Computed values

Y6SiTe3S2 [C2/m] / r2SCAN+rVV10 / ε1 at 633 nm: 2.7 / imaginary dielectric function ε2(633 nm): 9.0
Ag2Sn3Se6 [C2/m] / r²SCAN / ε1 at 633 nm: 11 / imaginary dielectric function ε2(633 nm): 11
TaNb2VN [P4/mmm] / r²SCAN / ε1 at 633 nm: 0.33 / imaginary dielectric function ε2(633 nm): 28
Sr2Rh5Ge4 [Fmmm] / r²SCAN / ε1 at 633 nm: -0.54 / imaginary dielectric function ε2(633 nm): 12
ScNb2Ga4 [I4/mmm] / r²SCAN / ε1 at 633 nm: 4.4 / imaginary dielectric function ε2(633 nm): 14
YPt2Al [Pnma] / r²SCAN / ε1 at 633 nm: 2.5 / imaginary dielectric function ε2(633 nm): 25
TaPt3Cu [C2/c] / r²SCAN / ε1 at 633 nm: 6.8 / imaginary dielectric function ε2(633 nm): 27
Y4P2SeS [P2/m] / r²SCAN / ε1 at 633 nm: 1.5 / imaginary dielectric function ε2(633 nm): 1.2